First-principles data

| Formula | Space group | Theory | Cell volume per atom [Å3/atom] |
|---|---|---|---|
| O<sub>6</sub>Pb<sub>2</sub>SnTi | P4mm | DFT (PBEsol) | 13.0 |
| Hg<sub>5</sub>S<sub>3</sub>Te<sub>2</sub> | I-4m2 | Stillinger-Weber (force field) | 28.2 |